1. Nb2Co3Al3 in P4mm: MACE-MPA-0 (machine-learned potential) bulk modulus 157 GPa